Computed values

| compound | space group | case | method | remark | result | experimental value |
|---|---|---|---|---|---|---|
| Ga₈S₄SeTe₃ | P1 | - | PBE0-1/3 | - | calculated widest gap near the Fermi level 2.494 eV; calculated gap between filled and empty levels 2.494 eV | - |
| HfO₆Pt₂ | P3̄1m | neutral Hfᵢ defect, 27-atom cell | HSE06 | doubtful | calculated widest gap near the Fermi level 0.937 eV | - |
| IrAsTe | P21/c | neutral Ir interstitial, 24-atom cell | PBEsol | - | calculated widest gap near the Fermi level 0.209 eV; calculated gap between filled and empty levels 0.000 eV | - |
| CaGeO3 | C2/c | - | LDA | - | calculated widest gap near the Fermi level 3.046 eV; calculated gap between filled and empty levels 3.046 eV | - |
| GeInTe₃ | - | sheet | PBEsol+D3 | - | calculated widest gap near the Fermi level 0.958 eV; calculated gap between filled and empty levels 0.958 eV | - |
| CdHgSeTe | P2 | Li_Hg defect (next to 2 Se and 2 Te), 1 in 6 | r2SCAN | - | calculated widest gap near the Fermi level 0.547 eV; calculated gap between filled and empty levels 0.000 eV | - |
| B-tantalum pentoxide | - | - | DSH | - | calculated widest gap near the Fermi level 5.529 eV; calculated gap between filled and empty levels 5.529 eV | Ta2O5 (phase not stated): band gap = 4.0 eV (approximate) |
| Cs2CoS2F | P-3m1 | - | HISS | - | calculated widest gap near the Fermi level 2.635 eV; calculated gap between filled and empty levels 2.635 eV | - |
| CrHO₂ | Cc | neutral V_Cr defect, 32-atom cell | WC | doubtful: the moment doesn't fit the electron count, so bands are partly filled on this k-mesh | calculated widest gap near the Fermi level 0.623 eV; calculated gap between filled and empty levels 0.000 eV | CrHO2 (phase not stated): optical gap = 3.0 eV (n-type inner layer of passive film on Cr, pH 8.5 buffer, photocurrent spectroscopy) |
| MgS₈V₄ | F4̄3m | - | CAM-B3LYP | - | calculated widest gap near the Fermi level 4.134 eV; calculated gap between filled and empty levels 4.134 eV; largest spin moment on one atom 1.601 μB | - |
| wurtzite GaAs | P63mc | Ag substituting for Ga, 1 in 18 | HSE06 | - | calculated widest gap near the Fermi level 0.945 eV; calculated gap between filled and empty levels 0.000 eV | undoped GaAs (F-43m): band gap = 1.43 eV (bulk) |
| 3R-MoS2 | R3m | - | r²SCAN+rVV10 | - | calculated widest gap near the Fermi level 0.989 eV; calculated gap between filled and empty levels 0.989 eV | - |